- YCuIn$_{5}$ (#123), neutral Y self-interstitial (Y$_\text{i}$), cell size N$_{atoms}$ = 28: r2SCAN+D3(BJ)-ATM density of states within about 0.4 eV of the Fermi energy 0.357 states/eV per atom
- Nb$_{5}$Cu (#10): r²SCAN unit-cell parameter a 4.525 angstrom, lattice parameter b 3.378 angstrom, length of lattice vector c 7.052 angstrom, mass density 8.588 g/cc, average nearest-neighbor distance 2.761 angstrom, mean Cu–neighbor distance (8 nearest neighbors) 2.803 angstrom
- Ti2WSi2 (P4/mbm): PBEsol B$_{0}$ 193 GPa
- ordered In$_{0.8}$Al$_{0.2}$Sb (#119), (100) surface, film thickness 4.6 Å: LDA calculated minimum direct band gap 1.008 eV
- Ba4Sr4Ca5 (P-1), neutral Sr-on-Ca antisite (next to 4 Ba and 8 Ca), 26-atom cell, from the pure elements: PBEsol defect formation energy -0.02 eV
- CrIr$_{4}$, (110)-oriented slab, around 8 Å thick, {210} surface in the parent cubic setting, substitutional Au on the outermost Ir sites: LDA (remark: doubtful) work function Φ 5.34 eV
- MnPdP (#129), (100) surface, film thickness 9.1 Å: optB88-vdW work function Φ 4.43 eV
- CaRh$_{3}$Ga$_{2}$ (#191), substitutional Pb on the Ga site (PbGa), site fraction 1/12: r2SCAN+SOC (remark: doubtful: it includes the strain energy of another functional's geometry) energy of substitution 1.61 eV
- SrCo$_{2}$C$_{2}$ (#139), substitutional Mn on the Co site (MnCo), site fraction 1/10: mBEEF (remark: doubtful: it includes the strain energy of another functional's geometry) energy of substitution 0.12 eV
- ordered Hg$_{0.4}$Zn$_{0.6}$Se$_{0.6}$Te$_{0.4}$ (#160): PBEsol minimum optical phonon frequency ω$_{min}$ at the Γ point (imaginary modes negative) 18.78 cm^-1
- Au2Si2Sm (I4/mmm, tetragonal), (100) slab, d_slab = 4.3 Å: PBEsol+U+SOC magnetization M 1.23 Bohr magnetons per atom
- Ta$_{3}$V$_{8}$Au (#156): HSE12 elastic stiffness coefficient c$_{33}$ 338.9 GPa, elastic stiffness coefficient c$_{44}$ 63.83 GPa, VRH Poisson's ratio 0.356
- CoPtNi2 (I4/mmm), (100) surface, 5.4 Å film: r²SCAN magnetization M 1.00 Bohr magnetons per atom
- NbOsSb (#216), neutral Os-site vacancy (VOs), cell size N$_{atoms}$ = 24: HSE06 (remark: doubtful) calculated maximum bandgap in the neighbourhood of the Fermi energy 0.675 eV, total magnetic moment per cell 2 Bohr magnetons, highest spin moment of any atom 0.347 Bohr magnetons
- Y$_{3}$Pt$_{12}$Ga (#123), neutral Pt self-interstitial (Pt$_\text{i}$), cell size N$_{atoms}$ = 32: MS0 density of states within about 0.4 eV of the Fermi energy 0.563 states/eV per atom
- rhombohedral perovskite BaCeO$_{3}$, (11-20) surface, film thickness 12.5 Å: GAM (remark: doubtful: it includes the strain energy of another functional's geometry) γ$_{surf}$ 0.67 J/m^2